DFT results

tantalum tin selenide (TaSnSe2) (P6_3/mmc, no. 194) by DFT-PBEsol -> stiffness matrix element C44 6.85 GPa, Poisson's ratio (Voigt–Reuss–Hill average) 0.336
ordered MoVS3.5Se0.5 (P1, no. 1) by MS-PBEl -> density of states within about 0.4 eV of the Fermi energy 0.506 states/eV per atom
Pt3Al (P4/mbm), Zr substituting for Al, 1 in 8 by vdW-DF-cx -> density of states within about 0.4 eV of the Fermi energy 0.558 states/eV per atom
tungsten phosphide (WP2) (C2/m, no. 12), N_{P} (6-fold site), on 1 of 24 sublattice sites by optPBE-vdW (remark: doubtful: it includes the strain energy of another functional's geometry) -> substitutional energy 1.50 eV
Zr4IrGa intermetallic (I422, no. 97), (100)-oriented surface, 13.2 Å thick film by DFT-r2SCAN -> vacuum work function 3.27 eV
ordered Sn0.4Ge0.6Se0.2Te0.8 (Cm, no. 8), Ge_{Te}× (site 4 of 4), 30-site supercell by DFT-HSE06 -> calculated largest spacing between adjacent energy levels near the Fermi level 0.556 eV, calculated energy separation between the highest filled and lowest empty states 0.000 eV
RbAu2PSe4 (I222), (001) surface, 13.1 Å film by DFT (LDA) -> valence band maximum below the vacuum level 5.11 eV
ordered Ga2Se1.5Te1.5 (Cm, no. 8), Ga_{Te}× (site 2 of 3), 30-site supercell by MS1 -> calculated largest spacing between adjacent energy levels near the Fermi level 0.747 eV, calculated energy separation between the highest filled and lowest empty states 0.000 eV
hafnium palladium antimonide (HfPdSb) (P-62m, no. 189) by N12 -> formation energy per atom -0.71 eV/atom
palladium iridium telluride (PdIrTe3) (Cmc2_1, no. 36) by PET-OMat-S (machine-learned potential) -> atomic volume 23.8 A^3/atom
vanadium carbide (V3C) (Cmcm, no. 63), Cr_{V} (15-fold site), on 1 of 18 sublattice sites by DFT-PBEsol -> density of states within about 0.4 eV of the Fermi energy 0.582 states/eV per atom
potassium vanadium bromide (K2VBr6) (Fm-3m, no. 225), (111)-oriented surface, 5.9 Å thick film by DFT-r2SCAN -> mean distance to the closest neighbouring atom 2.687 Å, slab thickness between the outermost nuclei 2.895 Å, minimum nearest-neighbour distance 2.488 Å